Simulation summary

formula	space group	case	functional	remark	result
clean Si(100)-p(2×2) asymmetric-dimer surface after addition of 13.5 F/nm²	-	one impact of a neutral 25 eV Ar atom, incident along the normal, aimed at a point 0.1 Å from the highest Si atom, on a line that passes 1.30 Å from F 0.8 Å above the top and 1.50 Å from F 0.6 Å above the top, slab at 0 K, at the moment of the greatest force on the projectile	PBEsol on r2SCAN geometries	not checked against measurements; one trajectory, not a mean	potential energy (relative to the slab at rest and the projectile far away) 12.35 eV
copper	Fm-3m, no. 225	Ta-O pair (Ta on Cu's site and interstitial O), supercell, N_sites = 108	RPBE on rescaled r2SCAN geometries	not checked against measurements	binding energy (of the most stable configuration found, positive if they attract) 1.043 eV
AgLi	I4_1/amd, no. 141	r2SCAN-relaxed structure	r2SCAN + SOC	the lattice has imaginary phonons at 295 K in one or more functionals	mean Fermi velocity 10.2 ×10⁵ m/s
GaN in the flat-layer P6_3/mmc-type hexagonal structure (planarity imposed), 16.7% of cation sites occupied by Sc	-	film constrained in plane to the (0001) net of the wurtzite phase, equibiaxial strain 0%, alloy modeled by one Ga40Sc8N48 SQS	HSE06 on r2SCAN+rVV10 geometries	not checked against measurements	energy relative to the wurtzite film 453.4 meV per formula unit
an isolated pair of neutral Ta and Au atoms	-	lowest electronic state found	scalar-relativistic r2SCAN	-	energy of the next electron configuration found above the lowest (1 Å apart) 0.09 eV; energy of the next electron configuration found above the lowest (1.1 Å apart) 0.08 eV; energy of the next electron configuration found above the lowest (1.2 Å apart) 0.02 eV; energy of the next electron configuration found above the lowest (1.3 Å apart) 0.32 eV; energy of the next electron configuration found above the lowest (1.4 Å apart) 0.63 eV; energy of the next electron configuration found above the lowest (1.5 Å apart) 0.39 eV
Si-Si dimer bond cleavage step of silicon etching by aqueous OH⁻ (modeled at SiH-Si in a cage of nine Si atoms cut from Si(100) and capped with H)	-	with 3 extra explicit water molecules and 1 M etchant, via an associative route	ωB97M-V/C-PCM//B3LYP-D4	this method missed its lab check; the change with temperature is unreliable	log10 of the Eyring rate per bond in s⁻¹ (80 °C, 1 mol/L of etchant) 4.9
clean tungsten (110) surface	-	reaction HfCl4 → HfCl3* + Cl* at a full inhibitor layer of diethyl sulfide (bound by Et2S → C2H5S* + C2H5*; 2.7 per nm²), less one molecule per cell,, 1.48 nm² surface unit cell	optB88-vdW//r2SCAN+rVV10	not checked against measurements	transition-state energy (relative to the separated reactants) -1.93 eV; activation barrier (from the adsorbed state) 0.35 eV; shift of the transition-state energy by the inhibitor (inhibited less uninhibited surface, each at its best site) 0.52 eV; reaction energy (from the separated reactants to the adsorbed products) -2.01 eV
oxygen incorporated interstitially at the asymmetric Σ75 (3 -4 0)/(2 -11 10) interface between CsCl-type RuAl grains misoriented by 52.2°	-	site 1 of 127, sorted from most to least stable with an ML potential, 0.75 solute atoms nm⁻²	RPBE	not checked against measurements	segregation energy from its most stable site in bulk RuAl (negative if bound) -1.89 eV
AuLaSb	P6_3/mmc, no. 194	r2SCAN-relaxed structure	r²SCAN	without dispersion, so weakly bound layers or chains may lie too far apart; its Fermi surface is small, so slight doping could change this greatly	product ρλ of resistivity and mean free path (constant mean free path, along a) 299 ×10⁻¹⁶ Ω m²; product ρλ of resistivity and mean free path (constant mean free path, along c) 563 ×10⁻¹⁶ Ω m²; product ρλ of resistivity and mean free path (constant mean free path, from the conductivity's mean over directions) 355 ×10⁻¹⁶ Ω m²
organosilicate glass (SiCOH) with CH3/Si = 2/3 (Si27C18O45H54 model)	-	one HF molecule, bottleneck of one cell, centre to nearest atom in the undisturbed glass: 1.93 Å, closest contact: H–H 2.10 Å, transition state	r2SCAN+rVV10	the glass is a bond-switching model; the gas only turns or shifts at the saddle	Bader charge of the molecule -0.02 e; bond length in the molecule 0.935 Å; largest displacement of an atom of the glass 1.92 Å; strain energy of the glass 0.06 eV
gaseous Zr(SiCl3)Cl3	-	name: trichloro(trichlorosilyl)zirconium	ωB97M-V without VV10//ωB97X-D3(BJ)	-	dipole moment 2.13 D
silicon carbide	P6_3mc, no. 186	slip by 1/3[2-1-10] on (0001), 4H polytype, shuffle set, p = 10×10²⁰ cm⁻³	PBEsol on r2SCAN geometries	not checked against measurements	unstable stacking fault energy (also relaxed sideways) 3552 mJ/m²